First-principles data

CoZn2 in Cmcm was studied in r2SCAN, where its states at the Fermi level per eV per atom of its element (Co 3d) equals 0.43 and its states at the Fermi level per eV per atom of its element (Zn 3d) equals 0.006.
Ca2Cu5Al5 in Pmmm was studied in r2SCAN, where its plasma frequency equals 5.04 eV, its rms Fermi velocity equals 6.57 ×10⁵ m/s, its resistivity times mean free path equals 13.9 ×10⁻¹⁶ Ω m², its lowest plasma frequency equals 4.66 eV, its highest plasma frequency equals 5.64 eV and its resistivity times mean free path along best axis equals 11.5 ×10⁻¹⁶ Ω m².
C18H8Ag3N3O3 in C2/c was studied in r²SCAN+rVV10, where its formation energy equals 0.2 eV/atom.
Ag5Ga3 in Pmm2 was studied in r2SCAN, where its absorption of a small sphere in water (400 to 700 nm) equals 11 μm²/μm³ and its absorption of a small sphere in water (700 to 1350 nm) equals 2.0 μm²/μm³.
Within HSE06, K2AuPO4 in P21/m is found to have a computed least direct gap of 3.23 eV, a computed band gap with spin-orbit coupling of 3.14 eV and a computed least direct gap with spin-orbit coupling of 3.15 eV.
Within r²SCAN+rVV10, Pt2InTe3 in P-3m1 is found to have a permittivity at 633 nm (ε1) of -0.70 and a permittivity at 633 nm (ε2) of 24.
Within r2SCAN, Au5ZnSn in P4/mmm is found to have an interband ε2 (0.5 eV) of 82, an interband ε2 (0.75 eV) of 50, an interband ε2 (1 eV) of 44, an interband ε2 (1.25 eV) of 36, an interband ε2 (1.5 eV) of 25 and an interband ε2 (2 eV) of 13.
Mg8Rh2Pt in C2/m was studied in r2SCAN, where its formation energy equals -0.4 eV/atom.
Within r2SCAN, NiTa3S6 in P6322 is found to have a bulk modulus of 93 GPa.
CoCm2(SO4)2(TeO3)2 in P-1 was studied in r²SCAN+U, where its mean electron effective mass equals 26.00 m_e.
Ba2BrF3 in P-3m1 was studied in r²SCAN with spin–orbit coupling, where its valence split off energy equals 0.45 eV, its valence spin splitting equals 0.00 meV, its valence spin splitting coefficient α equals 0.00 eV Å, its conduction spin splitting equals 0.00 meV and its conduction spin splitting coefficient α equals 0.00 eV Å.
Ba3In2Ga2Ge4 in P-3m1 was studied in r2SCAN, where its plasma frequency equals 2.66 eV, its rms Fermi velocity equals 5.03 ×10⁵ m/s, its resistivity times mean free path equals 37.3 ×10⁻¹⁶ Ω m², its lowest plasma frequency equals 1.48 eV, its highest plasma frequency equals 3.08 eV and its resistivity times mean free path along best axis equals 28.7 ×10⁻¹⁶ Ω m².